DFT results

In experiments on Sc2Te3 (hexagonal), the density is 5.29 g/cm³ (298 K). We ran rev-vdW-DF2 on monoclinic Sc2Te3 [P2/m, no. 10] and found that its ρ_calc is 5.35 g/cc, its E_compound − E_competing phases is 25 meV atom⁻¹ and its total density of states (TDOS) at E_F is 0.08 per eV per atom.